amorphous In-Ga-Zn-O (In:Ga:Zn = 2:2:1), O atom (bonded to 2 In, 1 Ga and 1 Zn at 1.83 to 2.44 Å), quenched, defect-free, sample ID 1 by HSE06 on r2SCAN geometries (remark: such values missed their lab check; a learned potential made the glass) => quadrupole coupling C_Q of ¹⁷O 3.07 MHz
dimethylaluminum chloride on Si(100)(2×1) with one H on every dimer atom, adsorbed as the whole molecule, 0.85 per square nanometre by r2SCAN+rVV10 => shortest bond from adsorbate Al to surface H 1.91 Å, largest change in Al-Cl bond length on adsorption 0.037 Å, largest change in Al-C bond length on adsorption 0.011 Å
isolated Kr⁰–Hf⁰ atom pair, lowest-energy electronic solution found, vs. two non-interacting atoms by scalar-relativistic CCSD(T) (remark: not checked against measurements; lacks spin-orbit coupling, which matters here) => interaction energy (1.8 Å apart) 10.59 eV, interaction energy (2 Å apart) 5.174 eV, interaction energy (2.2 Å apart) 2.570 eV, interaction energy (2.4 Å apart) 1.347 eV, interaction energy (2.6 Å apart) 0.732 eV, interaction energy (2.8 Å apart) 0.435 eV
melt-quenched amorphous InGaZnO4 (quench rate 3 K/ps), O atom (neighbours Ga at 1.81 Å (which has 4 O), Ga at 1.85 Å (4 O), Zn at 1.95 Å (4 O)), pristine structure from quench run 4, 1 eV line broadening, absolute energy scale set by the measured peak of ZnO by r2SCAN with a full core hole (remark: such values missed their lab check; a learned potential made the glass) => onset of the O K-edge absorption (where the cross-section reaches 0.25 Mb) 532.54 eV, centroid of the O K-edge absorption (over 528 to 548 eV) 538.94 eV, peak energy of the O K-edge absorption (1st of 3 peaks) 534.3 eV, peak energy of the O K-edge absorption (2nd of 3 peaks) 537.9 eV, peak energy of the O K-edge absorption (3rd of 3 peaks) 542.1 eV